Calculated properties

## PbZnTe₂, neutral Zn-site vacancy in a sheet, calculated in a cell of 36 atoms
optPBE-vdW results
remark: doubtful
work function: 5.6 eV

## IrAl₃ (P6₃/mmc)
DFT (r2SCAN) results
lattice constant a: 4.270 Å
lattice constant c: 7.746 Å
density: 7.417 g/cm³
mean distance to the nearest neighbour: 2.510 Å
shortest distance between two atoms: 2.465 Å
observed: c = 7.756 Å (Na3As type)

## molybdenum trioxide-II (P2₁/m), Pd-for-Mo substitution, 1/8 substitution
DFT (r2SCAN) results
remark: doubtful: it includes the strain energy of another functional's geometry
substitution energy: 10.1 eV

## AuSb₄Te₇ (P-3m1), Bi-for-Sb substitution (site 2 of 2), 1/12 substitution
optB88-vdW results
remark: doubtful: it includes the strain energy of another functional's geometry
substitution energy: -0.3 eV

## CaAgAsO₄ (Cmcm), Mo-for-As substitution, 1/4 substitution
DFT (PBEsol) results
calculated widest gap near the Fermi level: 1.214 eV
calculated gap between filled and empty levels: 0.000 eV

## NbSn2S6 (R-3), neutral Sn-on-Nb antisite, 36-atom cell
vdW-DF results
density of states within about 0.4 eV of the Fermi level: 0.250 states/eV per atom

## ordered Si₁.₅Ge₀.₅C (P-4m2), neutral C self-interstitial, pure-element reservoirs, 48-atom supercell
hybrid DFT (HSE06) results
remark: doubtful: it includes the strain energy of another functional's geometry
formation energy: 2.9 eV

## SrCoO₆At (P312)
DFT (PBEsol) results
bulk modulus: 99 GPa

## SnSi5 (Cmc21)
DFT (r2SCAN) results
lattice constant a: 3.947 Å
lattice constant b: 11.20 Å
lattice constant c: 12.87 Å

## B8 aluminum arsenide
LAK results
density of states within about 0.4 eV of the Fermi level: 0.173 states/eV per atom

## NbMoSn4 (I4/mcm), Pb substituting for Sn, 1 in 16
DFT (PBEsol) results
density of states within about 0.4 eV of the Fermi level: 0.596 states/eV per atom

## BaTeS₃ (Pnma)
hybrid DFT (HSE06) results
median energy of the optical transitions: 5.311 eV

## MnNb₂S₆ (C2/m)
rVV10 results
remark: not the ground state
magnetic moment: 0.3 μB/atom

## WSTe (R3m)
HSE06+D3 results
calculated smallest direct gap: 2.136 eV

## SrInB₂O₆ (R-3), Si-for-B substitution, 1/8 substitution
PET-OMat-S (machine-learned potential) results
substitution energy: -1.3 eV

## K2HOBr (P21/m), (010) surface, 8.4 Å film
DFT (PBEsol) results
ionization potential: 5.0 eV

## TaVO₅ (Pnma)
vdW-DF3-opt1 results
calculated widest gap near the Fermi level: 2.123 eV
calculated gap between filled and empty levels: 2.123 eV

## VBiO₃(100) slab (Pnma), 8.4 Å thick
HSE12 results
remark: doubtful: this k-mesh is coarse for a metal
ionization potential: 5.5 eV

## Pt₂AgS₄ (I4₁/amd)
DFT-LDA results
density of states within about 0.4 eV of the Fermi level: 0.519 states/eV per atom

## MgIrZn (I4mm)
r2SCAN+SOC results
remark: doubtful: it includes the strain energy of another functional's geometry
formation energy: -0.3 eV/atom

## Sc₂MnCo₂Al (C2/m)
optB86b-vdW results
remark: doubtful: it includes the strain energy of another functional's geometry
energy of mixing from Sc2Mn3Al and Sc2Co3Al in the R-3m structure: 2.028 meV/atom

## PtAg3 (P-6m2)
HISS results
density of states within about 0.4 eV of the Fermi level: 0.266 states/eV per atom

## YCuP (I41md), (110) surface, 5.5 Å film
r2SCAN+SOC results
calculated band gap: 0.2 eV

## BaI₂O₆(010) slab (C2/c), 7.9 Å thick
hybrid DFT (HSE06) results
electron affinity: 2.4 eV

## YNbN2 (P63/mmc), (11-20) surface, 7.9 Å film
HISS results
remark: doubtful
electron affinity: 3.0 eV

## ZrTi₃Fe₂As₃ (Amm2)
DFT (r2SCAN) results
density of states within about 0.4 eV of the Fermi level: 0.621 states/eV per atom
spin polarisation near the Fermi level: -28.10 %
shear modulus (Hill average): 78.73 GPa
Young's modulus (Hill average): 199.6 GPa
largest spin moment on one atom: 2.319 μB
energy of mixing from Ti4Fe2As3 and Zr4Fe2As3 in the Amm2 structure: -3.530 meV/atom

## CaZnPH (Cmc21)
PET-OMat-S (machine-learned potential) results
volume: 17 Å³/atom

## Ti3GaC (P4/mbm)
PET-OMAD-S (machine-learned potential) results
remark: doubtful; without LO-TO splitting
highest zone-center phonon: 722 cm-1

## CsSrTeF (P4/nmm)
DFT-LDA results
elastic constant C44: 12.71 GPa
highest zone-centre vibration of the computed cell: 251.5 cm⁻¹
Poisson's ratio (Hill average): 0.306
longitudinal speed of sound in a polycrystal: 3.250 km/s
transverse speed of sound in a polycrystal: 1.720 km/s
elastic Debye temperature: 186.9 K

## Cd₄Sn₂Se₃S₅ (Pm)
MS2 results
remark: doubtful: it includes the strain energy of another functional's geometry
energy of mixing from Cd2SnSe4 and Cd2SnS4 in the I-42m structure: 1.731 meV/atom

## Y₈C₃NS₄ (R-3m), neutral Y self-interstitial, pure-element reservoirs, 32-atom supercell
r2SCAN+D3(BJ) results
formation energy: 6.4 eV

## TiSbP₃ (Pm)
vdW-DF-cx results
remark: doubtful: it includes the strain energy of another functional's geometry
energy of mixing from TiP4 and TiSb4 in the Cmmm structure: 62.15 meV/atom